{"compound": "marcasite-type ruthenium diphosphide", "method": "PBE", "modulus of elasticity in shear [GPa]": 138.9, "Young's modulus of elasticity [GPa]": 335}
{"compound": "MoNbC2", "space_group": "P63/mmc, No. 194", "method": "PBE", "modulus of elasticity in shear [GPa]": 147, "Young's modulus of elasticity [GPa]": 382}
{"compound": "BiBeBa2N", "space_group": "P21/m, No. 11", "method": "r2SCAN+rVV10", "modulus of elasticity in shear [GPa]": 8, "Young's modulus of elasticity [GPa]": 20}
{"compound": "AlOHF2", "space_group": "C2/c, No. 15", "method": "r2SCAN", "modulus of elasticity in shear [GPa]": 75, "Young's modulus of elasticity [GPa]": 165}
{"compound": "rubidium peroxide (Rb2O2)", "space_group": "Immm, No. 71", "method": "r2SCAN+rVV10", "modulus of elasticity in shear [GPa]": 11, "Young's modulus of elasticity [GPa]": 29}
{"compound": "PbLa3", "space_group": "Pm-3m, No. 221", "method": "r2SCAN", "modulus of elasticity in shear [GPa]": 23.2, "Young's modulus of elasticity [GPa]": 59}
{"compound": "Au2PdO4", "space_group": "I41/a, No. 88", "method": "r2SCAN+rVV10", "modulus of elasticity in shear [GPa]": 25, "Young's modulus of elasticity [GPa]": 64}
{"compound": "Th2NbVS6", "space_group": "P21/c", "method": "r2SCAN", "modulus of elasticity in shear [GPa]": 42.3, "Young's modulus of elasticity [GPa]": 110}